Simulation summary

| Crystal | Symmetry | Method | Result |
|---|---|---|---|
| C16H34N6O4S2 | P-1 | HSE06 | calculated band gap 4.16 eV |
| Sc2Zr3Fe2 | C2/m | r2SCAN | maximum sphere-projected spin moment 1.56 μ_B |
| AgBi3O6 | Cmc21 | r2SCAN | Im ε_inter at ħω = 0.5 eV 17; Im ε_inter at ħω = 0.75 eV 20; Im ε_inter at ħω = 1 eV 4.8; Im ε_inter at ħω = 1.25 eV 4.1; Im ε_inter at ħω = 1.5 eV 2.6; Im ε_inter at ħω = 2 eV 3.6 |
| La2PdPtSn4 | Amm2 | r2SCAN | density of states at the Fermi level with spin-orbit coupling 0.42 per eV per atom |
| SmPd2Ga | Pnma | r2SCAN | optical dielectric constant (real part, 633 nm) -2.2; ε2 at 633 nm 19 |
| PdPt2AuO6 | Cmmm | r2SCAN | maximum sphere-projected spin moment 0.41 μ_B |
| Rb2U3NbO12 | C2/m | HSE06 | calculated direct band gap 2.84 eV |
| FePd4Au3 | P4/mmm | r2SCAN | optical dielectric constant (real part, 633 nm) -10; ε2 at 633 nm 18 |
| BaFe2Nb4O14 | P-1 | r2SCAN+U | ΔE to next VB (same spin) 0.01 eV |
| Nb5Sb4 | I4/m | r2SCAN | N(EF) 0.46 per eV per atom |
| Hf6O | R-3 | r2SCAN | Im ε_inter at ħω = 0.5 eV 48; Im ε_inter at ħω = 0.75 eV 51; Im ε_inter at ħω = 1 eV 33; Im ε_inter at ħω = 1.25 eV 29; Im ε_inter at ħω = 1.5 eV 25; Im ε_inter at ħω = 2 eV 24 |
| Ti2RuPt | Cmcm | r2SCAN | abs. cross section per particle volume (small sphere in water, 400–700 nm) 9.0 μm²/μm³; abs. cross section per particle volume (small sphere in water, 700–1350 nm) 3.4 μm²/μm³ |
| BaHo2PdO5 | P4/mbm | r2SCAN | elastic shear modulus 72.9 GPa; modulus of elasticity 189 GPa; Poisson coefficient 0.29; volumetric mass density 8.84 g/cc; bulk modulus B 152 GPa; elastic anisotropy index Aᵁ 0.31 |
| potassium arsenide | P6_3/mmc | r2SCAN+rVV10 | mean atoms-in-molecules (AIM) basin volume for K 26.7 Å^3; mean atoms-in-molecules (AIM) basin volume for As 65.4 Å^3 |
| La2Cu4AuSn3 | P-4m2 | r2SCAN | resistivity × MFP, worst axis 29.2 ×10⁻¹⁶ Ω m² |
| SrCa3Rh | P-1 | r2SCAN | C11 35.3 GPa; C12 13.9 GPa; C13 12.9 GPa; C22 43.6 GPa; C23 10.1 GPa; C33 42.2 GPa |
| ZrCu3Zn9 | C2/m | r2SCAN | Zr-4d N(EF) per eV per Zr atom 1.18; Cu-3d N(EF) per eV per Cu atom 0.086; Zn-3d N(EF) per eV per Zn atom 0.008 |
| Na6SnCl8 | Fm-3m | r2SCAN+rVV10 | mean Bader effective charge QB of Na 0.88 e; mean Bader effective charge QB of Sn 1.28 e; mean Bader effective charge QB of Cl -0.82 e |
| Sc6RhZn2 | Immm | r2SCAN | plasma energy 1.61 eV; RMS Fermi velocity 1.67 ×10⁵ m/s; electrical resistivity times electron MFP 34.7 ×10⁻¹⁶ Ω m²; minimum unscreened plasma frequency 1.39 eV; max. plasma freq. 1.95 eV; electrical resistivity times electron mean free path (ρ·λ) for transport along the best axis 26.7 ×10⁻¹⁶ Ω m² |
| Sc3Au2In3 | P-62m | r2SCAN | abs. cross section per particle volume (small sphere in water, 400–700 nm) 17 μm²/μm³; abs. cross section per particle volume (small sphere in water, 700–1350 nm) 4.7 μm²/μm³ |
| MgAg5Ga6 | C2/m | r2SCAN | Ag 4d PDOS per atom integrated over occupied states 9.8; occupied Ag 4d band center relative to the Fermi level -5.36 eV; Ga 4s PDOS per atom integrated over occupied states 1.3; occupied Ga 4s band center relative to the Fermi level -5.94 eV; Ga 4p PDOS per atom integrated over occupied states 2.3; occupied Ga 4p band center relative to the Fermi level -3.79 eV |
| BiNiF6 | P312 | HSE06 | calculated band gap 0.23 eV |
| HfAuGa | F-43m | r2SCAN | electron effective mass 0.45 mₑ |
| Sc2O2(SeO3) | P2_1/c | r2SCAN | Sc 3d PDOS per atom integrated over occupied states 1.2; mean energy of the filled scandium 3d states measured from the valence band edge -2.12 eV; Se 4p PDOS per atom integrated over occupied states 2.1; mean energy of the filled selenium 4p states measured from the valence band edge -4.75 eV; O 2p PDOS per atom integrated over occupied states 4.9; mean energy of the filled oxygen 2p states measured from the valence band edge -2.02 eV |